Relaxed structures from a DFT study of interstitial Ni at the threading screw (c-type) dislocation in AlN (P63mc)

They can include metastable forms and reference structures, such as a clean host or a free molecule. Learned potentials proposed many of the starting structures, and made any amorphous part.

The defect in the dipole's cell (Al336N336Ni, charge +1, net moment 1 μB), relaxed in r2SCAN:
673
Lattice="17.0646 -18.8737 2.4891 20.2065 18.8737 -2.4891 0 0 9.9566" pbc="T T T"
N 26.649 11.687 -1.415
N 17.38 11.678 -1.313
N 15.84 14.343 -1.273
N 20.466 11.691 -1.194
N 23.559 11.696 -1.23
N 18.918 14.402 -1.068
Al 14.232 9.89 -1.018
N 22.015 14.403 -1.031
Al 26.672 9.887 -0.874
Al 15.802 7.223 -0.827
Al 25.111 7.199 -0.758
Al 17.356 9.881 -0.758
Al 15.8 12.541 -0.801
N 20.457 17.105 -0.763
Al 18.902 7.188 -0.652
Al 23.563 9.89 -0.691
Al 25.125 12.581 -0.669
Al 17.346 4.505 -0.567
Al 22.009 7.188 -0.631
Al 20.459 9.884 -0.65
Al 18.91 12.577 -0.603
Al 22.016 12.582 -0.562
Al 20.451 4.496 -0.484
Al 23.565 4.492 -0.547
Al 17.354 15.258 -0.463
Al 20.467 15.272 -0.361
N 34.339 1.798 -0.196
N 4.913 4.509 -0.101
Al 1.804 0.885 0.113
Al 4.902 0.887 0.101
N 7.981 4.622 0.097
Al 14.11 -0.919 0.19
Al 26.497 -0.932 0.208
Al 35.956 0.877 0.178
N 31.072 1.755 0.24
N 9.336 2.082 0.175
Al 7.945 0.932 0.253
N 32.828 4.496 0.254
Al 32.785 0.869 0.363
N 9.6 7.217 0.398
Al 15.763 -3.578 0.485
Al 25.058 -3.606 0.485
Al 6.457 3.601 0.485
N 11.16 9.91 0.54
N 11.067 -4.499 0.601
N 11.16 4.513 0.584
N 29.781 -4.503 0.684
Al 29.613 -1.495 0.692
Al 11.066 1.507 0.672
N 29.713 4.522 0.686
Al 12.665 -3.524 0.821
Al 7.981 6.356 0.806
N 12.711 7.215 0.757
Al 26.589 -6.358 0.877
Al 28.055 -3.815 0.898
Al 9.45 3.78 0.882
N 28.187 7.201 0.877
N 14.26 9.914 0.884
N 12.875 1.968 1.031
Al 31.303 3.576 0.962
N 26.635 9.883 1.026
N 7.983 -4.481 1.06
N 28.129 1.854 1.15
N 26.596 4.525 1.097
N 14.282 4.56 1.089
N 15.818 7.217 1.074
N 25.076 7.201 1.139
N 17.366 9.901 1.14
N 15.817 12.604 1.093
Al 11.134 -6.281 1.181
N 31.398 -1.909 1.196
N 9.568 -1.729 1.227
Al 11.12 6.311 1.163
N 18.903 7.183 1.247
N 23.542 9.9 1.21
N 25.096 12.599 1.233
Al 9.575 -8.985 1.322
Al 29.741 -6.296 1.281
N 17.345 4.477 1.333
Al 29.78 6.307 1.289
N 21.994 7.185 1.27
Al 12.674 9.006 1.317
N 20.455 9.894 1.25
N 18.915 12.603 1.296
N 22.004 12.603 1.338
N 4.908 -4.473 1.356
N 20.441 4.473 1.418
N 23.537 4.478 1.355
N 17.376 15.305 1.429
Al 9.57 -3.611 1.513
N 6.435 -1.771 1.536
N 25.074 1.78 1.524
Al 28.183 3.683 1.539
Al 28.223 8.992 1.467
Al 14.225 11.699 1.486
N 20.464 15.302 1.537
Al 8.021 -6.295 1.554
N 15.767 1.751 1.567
N 21.983 1.771 1.648
Al 12.704 3.688 1.553
Al 14.237 6.349 1.571
Al 26.652 6.323 1.628
Al 15.788 9.01 1.624
Al 31.33 -3.653 1.68
N 3.357 -1.768 1.686
N 34.398 -1.758 1.695
Al 29.627 1.039 1.74
N 18.876 1.77 1.651
Al 25.105 8.992 1.715
Al 26.658 11.657 1.669
Al 17.334 6.298 1.806
Al 23.552 6.295 1.845
Al 18.898 8.985 1.801
Al 22.005 8.987 1.832
Al 17.351 11.682 1.764
Al 23.562 11.685 1.849
Al 15.794 14.375 1.782
Al 6.476 -3.605 1.923
Al 15.771 3.609 1.905
Al 25.1 3.613 1.925
Al 20.445 6.291 1.901
Al 20.458 11.68 1.883
N 17.291 -0.929 1.975
N 20.4 -0.924 1.954
N 23.469 -0.931 1.963
N 1.797 0.925 2.013
N 4.903 0.934 2.007
Al 18.91 14.37 2.01
Al 22.017 14.375 2.047
Al 3.368 -3.599 2.091
N 14.088 -0.974 2.109
N 26.414 -0.917 2.052
N 7.95 0.947 2.119
N 35.948 0.926 2.072
Al 18.881 3.601 2.059
Al 21.992 3.6 2.064
N 18.863 -3.613 2.243
Al 7.888 -0.88 2.229
Al 10.671 -0.703 2.208
N 29.239 -0.68 2.236
Al 14.135 0.949 2.178
Al 26.589 0.91 2.164
N 18.863 -14.379 2.348
N 21.973 -3.616 2.252
Al 32.782 -0.969 2.349
Al 4.902 -0.908 2.349
Al 17.312 0.911 2.321
Al 20.424 0.91 2.342
Al 23.529 0.91 2.309
N 32.769 0.947 2.265
Al 20.471 17.065 2.309
N 20.424 -6.299 2.426
N 15.748 -3.617 2.38
N 25.081 -3.622 2.392
Al 1.811 -0.909 2.4
Al 35.969 -0.914 2.419
N 10.981 1.014 2.44
N 6.474 3.627 2.391
N 15.737 -14.384 2.455
N 17.311 -11.693 2.526
N 20.423 -11.681 2.488
N 18.87 -8.993 2.518
N 21.978 -8.98 2.546
N 17.315 -6.302 2.485
N 23.539 -6.307 2.517
N 23.522 -11.643 2.603
N 15.764 -9.005 2.636
Al 18.851 -1.782 2.645
Al 21.938 -1.785 2.65
N 14.199 -11.683 2.709
N 25.1 -8.99 2.727
N 14.207 -6.338 2.689
N 12.636 -3.678 2.727
Al 15.733 -1.766 2.716
Al 24.964 -1.787 2.749
Al 3.357 1.784 2.691
N 9.554 3.707 2.741
N 8.027 6.336 2.706
N 26.646 -6.314 2.778
N 28.164 -3.664 2.756
Al 27.911 -1.825 2.786
Al 6.438 1.791 2.781
Al 34.41 1.759 2.848
Al 17.318 -15.297 2.902
Al 20.423 -15.294 2.868
N 12.645 -8.991 2.892
Al 20.415 -4.482 2.895
N 31.304 3.682 2.851
Al 18.876 -12.598 3.043
N 11.083 -11.675 3.01
Al 17.32 -4.48 2.956
Al 23.513 -4.491 2.971
Al 9.493 1.861 3.047
Al 4.909 4.489 2.974
Al 14.212 -15.301 3.092
Al 21.971 -12.585 3.083
Al 17.331 -9.901 3.149
Al 20.424 -9.888 3.106
Al 18.875 -7.187 3.064
Al 21.968 -7.18 3.086
N 11.086 -6.3 3.082
N 11.161 6.289 3.064
Al 15.774 -12.599 3.154
Al 23.513 -9.868 3.218
N 9.538 -8.986 3.221
Al 15.788 -7.205 3.192
N 29.785 -6.237 3.183
Al 14.24 -4.536 3.171
Al 7.978 4.531 3.228
N 29.744 6.309 3.189
N 12.712 8.986 3.217
Al 14.23 -9.89 3.334
Al 25.065 -7.195 3.266
Al 26.59 -4.511 3.257
Al 12.723 -1.956 3.313
Al 32.906 4.54 3.301
Al 12.673 -12.581 3.405
N 9.427 -3.719 3.383
Al 31.448 1.954 3.429
N 28.107 3.729 3.422
N 28.195 8.994 3.367
N 14.268 11.691 3.383
Al 26.636 -9.868 3.469
Al 12.681 -7.198 3.48
N 7.96 -6.325 3.455
N 12.671 3.532 3.45
N 14.251 6.281 3.465
N 26.616 6.332 3.528
Al 9.567 7.202 3.468
N 15.81 8.985 3.522
Al 11.127 -9.887 3.631
Al 28.19 -7.17 3.579
N 31.349 -3.49 3.59
N 29.69 1.354 3.631
N 25.086 8.997 3.615
Al 11.126 9.9 3.619
N 26.64 11.674 3.569
Al 11.102 -4.511 3.667
Al 11.076 4.506 3.682
N 17.35 6.272 3.705
N 23.54 6.276 3.747
N 18.912 8.975 3.7
N 22.003 8.982 3.734
N 17.378 11.678 3.659
N 23.556 11.7 3.749
N 15.855 14.377 3.667
Al 9.57 -7.203 3.84
Al 29.72 -4.447 3.775
N 6.434 -3.571 3.833
N 10.964 -1.363 3.801
N 15.787 3.567 3.795
N 25.083 3.576 3.834
Al 29.769 4.526 3.762
N 20.449 6.272 3.801
Al 12.664 7.198 3.846
N 20.467 11.688 3.784
Al 28.219 7.21 3.948
N 18.93 14.391 3.911
N 22.022 14.403 3.948
N 3.347 -3.57 3.99
N 26.589 0.87 4.034
N 18.888 3.574 3.957
N 21.988 3.571 3.964
Al 14.228 9.891 3.961
N 7.906 -0.861 4.075
N 14.125 0.869 4.092
Al 14.199 4.492 4.143
Al 26.665 9.881 4.109
Al 7.973 -4.59 4.177
Al 9.29 -2.05 4.207
N 4.887 -0.873 4.248
Ni 29.404 -0.484 4.156
N 17.309 0.878 4.214
N 20.429 0.88 4.242
N 23.531 0.874 4.212
Al 12.457 1.768 4.246
Al 28.002 2.036 4.165
Al 26.619 4.586 4.209
Al 15.778 7.194 4.151
Al 25.093 7.218 4.224
Al 17.347 9.876 4.216
Al 15.806 12.558 4.157
N 20.49 17.103 4.211
N 1.806 -0.876 4.298
N 32.873 -0.86 4.268
N 35.984 -0.872 4.311
Al 18.89 7.184 4.323
Al 21.998 7.191 4.349
Al 20.454 9.882 4.328
Al 23.557 9.896 4.289
Al 25.124 12.584 4.31
Al 4.91 -4.5 4.434
Al 17.316 4.494 4.408
Al 23.545 4.499 4.434
Al 18.911 12.57 4.376
Al 22.016 12.583 4.417
N 18.887 -1.812 4.544
Al 20.436 4.494 4.494
Al 17.375 15.25 4.511
N 15.802 -1.823 4.611
N 21.996 -1.812 4.551
Al 31.337 -1.811 4.594
N 3.38 1.811 4.591
Al 15.707 1.805 4.588
Al 25.09 1.806 4.63
Al 20.477 15.27 4.615
Al 6.44 -1.804 4.674
N 25.121 -1.811 4.651
Al 34.431 -1.816 4.728
N 6.519 1.813 4.683
Al 18.864 1.807 4.72
Al 21.984 1.806 4.726
N 34.441 1.819 4.747
N 17.311 -15.265 4.801
N 20.426 -15.261 4.769
N 20.438 -4.5 4.795
Al 3.36 -1.807 4.77
N 28.287 -1.831 4.772
N 18.876 -12.58 4.943
N 17.328 -4.508 4.855
N 23.563 -4.502 4.873
N 9.699 1.864 4.904
N 4.938 4.5 4.877
N 14.195 -15.269 4.986
N 21.987 -12.567 4.984
N 17.327 -9.9 5.049
N 20.435 -9.884 5.007
N 18.881 -7.197 4.964
N 21.994 -7.186 4.987
Al 17.343 -0.881 5.048
Al 20.435 -0.883 5.034
N 15.76 -12.581 5.054
N 23.545 -9.869 5.117
N 15.787 -7.23 5.091
N 14.266 -4.615 5.067
N 26.702 -4.489 5.149
N 12.913 -2.074 5.146
Al 23.538 -0.876 5.061
Al 26.691 -0.887 5.109
Al 1.827 0.885 5.092
Al 4.94 0.884 5.09
N 8.058 4.521 5.118
Al 17.317 -17.093 5.211
N 14.211 -9.882 5.233
N 25.115 -7.19 5.162
Al 14.305 -0.923 5.217
Al 8.132 0.927 5.183
Al 36.005 0.881 5.154
N 32.899 4.589 5.201
N 12.656 -12.543 5.297
Al 18.885 -3.579 5.322
Al 21.986 -3.582 5.328
N 31.528 2.028 5.269
Al 18.877 -14.395 5.426
N 26.673 -9.875 5.367
N 12.65 -7.205 5.381
Al 15.79 -3.594 5.446
Al 32.96 0.909 5.379
N 9.612 7.201 5.366
Al 15.777 -14.397 5.533
N 11.095 -9.885 5.531
N 28.244 -7.182 5.476
Al 20.431 -6.278 5.505
Al 25.09 -3.583 5.48
Al 6.481 3.584 5.479
N 11.158 9.89 5.518
Al 17.334 -11.698 5.603
Al 20.427 -11.687 5.567
Al 18.882 -8.987 5.595
Al 21.975 -8.975 5.628
Al 17.338 -6.286 5.559
Al 23.533 -6.28 5.601
N 11.09 -4.502 5.565
N 11.18 4.508 5.575
Al 23.514 -11.665 5.691
Al 15.797 -9.002 5.716
N 9.541 -7.198 5.74
N 29.825 -4.461 5.673
Al 11.187 -1.493 5.65
Al 29.829 1.41 5.75
N 29.754 4.506 5.669
N 12.707 7.197 5.743
Al 14.241 -11.673 5.785
Al 25.082 -8.981 5.805
Al 14.269 -6.346 5.783
Al 26.641 -6.285 5.845
Al 9.582 3.535 5.803
Al 8.02 6.299 5.776
N 28.192 7.208 5.849
Al 12.8 -3.769 5.855
Al 28.203 -3.523 5.853
N 14.264 9.887 5.86
Al 12.682 -8.991 5.97
N 9.378 -1.957 6.019
N 28.052 1.95 5.995
Al 31.436 3.73 5.998
N 14.27 4.49 6.026
N 15.813 7.191 6.047
N 26.647 9.902 6.008
Al 11.131 -11.671 6.095
Al 11.132 -6.298 6.146
N 7.971 -4.548 6.081
N 26.616 4.547 6.11
N 25.082 7.21 6.123
N 17.375 9.872 6.115
N 15.854 12.536 6.056
N 12.684 1.741 6.19
Al 11.116 6.289 6.154
N 18.907 7.175 6.225
N 22 7.182 6.25
N 20.46 9.889 6.229
N 23.548 9.905 6.189
N 25.109 12.61 6.209
Al 9.577 -8.987 6.299
Al 29.74 -6.269 6.259
N 4.909 -4.467 6.334
N 17.347 4.477 6.311
N 23.55 4.468 6.335
Al 29.784 6.312 6.256
Al 12.676 8.989 6.295
N 18.925 12.591 6.277
N 22.013 12.604 6.317
N 20.45 4.47 6.396
Al 28.231 9.001 6.445
N 17.389 15.287 6.417
Al 9.549 -3.675 6.54
N 31.463 -1.778 6.471
N 25.128 1.735 6.535
N 15.817 1.778 6.492
Al 12.682 3.621 6.481
Al 14.231 6.302 6.525
Al 14.241 11.668 6.453
N 20.477 15.301 6.513
Al 8.016 -6.336 6.558
N 34.5 -1.783 6.629
N 6.486 -1.742 6.57
N 18.898 1.77 6.622
N 22.008 1.763 6.628
Al 28.197 3.678 6.557
Al 26.659 6.339 6.62
Al 15.79 8.987 6.597
Al 26.682 11.69 6.647
Al 31.349 -3.66 6.665
N 3.378 -1.764 6.671
Al 25.113 9.004 6.696
Al 17.372 11.645 6.743
Al 17.338 6.294 6.784
Al 23.56 6.291 6.823
Al 18.907 8.974 6.779
Al 22.012 8.986 6.811
Al 23.574 11.691 6.826
Al 15.86 14.264 6.782
Al 6.483 -3.6 6.903
N 20.446 -0.925 6.933
Al 15.778 3.612 6.882
Al 25.119 3.596 6.901
Al 20.451 6.287 6.88
Al 20.469 11.676 6.862
N 26.801 -1.016 7.04
N 17.343 -0.928 6.952
N 23.569 -0.936 6.952
N 1.821 0.926 6.993
N 4.946 0.935 6.986
Al 18.89 3.601 7.033
Al 22.003 3.595 7.044
Al 18.929 14.362 6.988
Al 22.031 14.377 7.025
N 17.328 -17.062 7.111
Al 3.375 -3.597 7.073
N 14.301 -0.936 7.081
Al 26.736 0.913 7.133
N 35.98 0.925 7.059
N 8.155 0.983 7.104
N 18.883 -3.613 7.222
N 21.996 -3.618 7.226
Al 8.12 -0.941 7.175
Al 11.571 0.728 7.174
Al 14.36 0.891 7.189
N 18.88 -14.377 7.326
Al 4.942 -0.905 7.331
Al 30.28 -0.666 7.285
Al 17.351 0.913 7.294
Al 20.447 0.909 7.321
Al 23.563 0.906 7.299
N 32.904 0.915 7.254
Al 20.491 17.062 7.295
N 15.767 -14.369 7.433
N 20.434 -6.3 7.405
N 15.773 -3.619 7.352
N 25.114 -3.634 7.37
N 11.275 -0.989 7.409
Al 1.836 -0.908 7.381
Al 33.052 -0.918 7.366
Al 36.026 -0.916 7.402
N 6.495 3.622 7.375
N 17.323 -11.687 7.504
N 20.435 -11.684 7.468
N 18.878 -8.993 7.496
N 21.988 -8.988 7.526
N 17.325 -6.303 7.461
N 23.548 -6.305 7.499
N 23.546 -11.675 7.587
N 15.774 -8.994 7.616
Al 18.888 -1.782 7.627
Al 21.99 -1.787 7.624
N 29.847 1.039 7.597
N 14.221 -11.653 7.685
N 25.104 -9.001 7.701
N 14.225 -6.324 7.683
N 26.661 -6.339 7.733
N 12.695 -3.693 7.713
Al 15.809 -1.783 7.738
Al 25.118 -1.786 7.684
Al 3.381 1.784 7.665
Al 6.509 1.773 7.716
N 9.61 3.688 7.708
N 8.038 6.343 7.668
Al 20.44 -15.294 7.846
N 28.232 -3.681 7.755
Al 17.337 -15.293 7.88
N 12.65 -8.981 7.87
Al 17.337 -4.485 7.931
Al 20.432 -4.482 7.873
Al 34.443 1.779 7.857
N 31.335 3.65 7.888
Al 18.885 -12.597 8.022
N 11.096 -11.662 7.997
Al 18.883 -7.187 8.042
N 11.091 -6.275 8.047
Al 23.53 -4.485 7.955
Al 12.756 -1.847 8.013
Al 4.92 4.48 7.956
Al 14.241 -15.28 8.051
Al 15.786 -12.588 8.131
Al 21.982 -12.594 8.064
Al 17.338 -9.896 8.129
Al 20.43 -9.891 8.085
Al 21.977 -7.184 8.064
N 11.164 6.308 8.055
Al 23.524 -9.888 8.194
N 9.542 -8.968 8.2
Al 15.799 -7.199 8.179
Al 25.073 -7.205 8.233
N 29.785 -6.298 8.16
Al 14.27 -4.52 8.199
Al 26.616 -4.541 8.191
Al 31.34 1.83 8.238
Al 8.005 4.542 8.157
N 29.742 6.288 8.155
N 12.714 8.993 8.195
Al 14.24 -9.873 8.315
Al 28.151 -1.962 8.326
Al 9.521 1.965 8.297
Al 32.921 4.514 8.32
N 28.198 8.985 8.344
Al 12.707 -12.536 8.389
Al 26.635 -9.886 8.445
N 9.581 -3.516 8.437
N 12.823 3.73 8.351
N 14.291 6.335 8.426
N 14.269 11.683 8.356
Al 12.684 -7.187 8.453
N 8.001 -6.267 8.452
N 31.454 -3.751 8.519
N 28.197 3.558 8.454
N 26.645 6.288 8.515
Al 9.568 7.202 8.452
N 15.822 9.001 8.498
Al 11.129 -9.874 8.612
Al 28.186 -7.196 8.561
Al 11.147 4.518 8.641
N 25.097 8.987 8.593
Al 11.123 9.888 8.598
Al 11.176 -4.492 8.663
Al 29.773 -4.527 8.749
N 17.363 6.281 8.687
N 23.551 6.269 8.722
N 18.917 8.977 8.681
N 22.008 8.981 8.711
Al 9.588 -7.184 8.831
N 6.465 -3.557 8.793
N 29.903 -1.389 8.838
N 11.282 1.38 8.774
N 15.818 3.58 8.792
N 25.099 3.556 8.796
Al 29.793 4.513 8.751
N 20.458 6.272 8.78
Al 12.681 7.211 8.812
N 18.907 3.574 8.933
N 22.002 3.57 8.942
Al 28.228 7.199 8.934
N 3.366 -3.569 8.971
N 26.705 0.824 9.045
N 14.34 0.872 9.037
Al 8.056 -4.481 9.134
N 8.129 -0.859 9.089
Al 14.28 4.598 9.142
Al 9.802 -1.757 9.244
N 4.943 -0.871 9.224
N 32.973 -0.893 9.216
N 17.363 0.878 9.193
N 20.45 0.879 9.22
N 23.558 0.871 9.193
Al 28.309 1.808 9.191
Al 12.959 2.06 9.175
Al 26.665 4.509 9.167
Al 31.577 -2.068 9.318
N 1.825 -0.878 9.279
N 36.004 -0.882 9.301
Al 4.941 -4.489 9.41
N 18.853 -1.811 9.526
N 21.956 -1.82 9.519
Al 6.548 -1.797 9.588
N 15.72 -1.808 9.639
N 25.027 -1.846 9.569
N 3.349 1.812 9.565
N 6.442 1.829 9.612
Al 15.813 1.811 9.628
Al 25.145 1.8 9.58
N 20.438 -15.261 9.745
Al 3.395 -1.804 9.741
Al 18.897 1.809 9.706
Al 22.005 1.806 9.704
N 17.321 -15.264 9.781
N 17.3 -4.501 9.834
N 20.418 -4.502 9.773
Al 34.472 -1.829 9.757
N 18.876 -12.579 9.922
N 18.868 -7.194 9.943
N 23.528 -4.516 9.854
N 12.538 -1.854 9.871
N 14.208 -15.266 9.955
N 15.761 -12.578 10.032
N 21.988 -12.575 9.964
N 17.318 -9.891 10.029
N 20.428 -9.886 9.986
N 21.978 -7.194 9.963
Al 17.302 -0.879 10.037
Al 20.409 -0.885 10.01
Al 23.491 -0.89 10.017
N 23.534 -9.882 10.091
N 15.76 -7.201 10.076
N 25.08 -7.234 10.133
N 26.587 -4.636 10.084
N 14.184 -4.515 10.089
Al 17.336 -17.091 10.192
N 14.205 -9.881 10.214
N 27.898 -2.107 10.16
N 12.659 -12.564 10.29
N 26.667 -9.882 10.347
Al 18.865 -3.579 10.299
Al 21.964 -3.584 10.307
Al 18.884 -14.394 10.404
N 12.635 -7.197 10.351
Al 15.783 -14.393 10.508
Al 20.427 -11.69 10.544
N 11.093 -9.887 10.51
N 28.225 -7.199 10.466
Al 17.325 -6.279 10.542
Al 20.42 -6.279 10.483
Al 17.332 -11.693 10.582
Al 18.876 -8.985 10.574
Al 21.969 -8.98 10.603
Al 23.517 -6.293 10.572
Al 23.517 -11.673 10.66
Al 15.784 -8.987 10.696
N 9.544 -7.191 10.727
Al 14.24 -11.675 10.768
Al 25.066 -9.004 10.783
Al 14.227 -6.292 10.755
Al 12.678 -8.983 10.949
Al 11.128 -11.678 11.068
N 17.293 -17.067 12.093
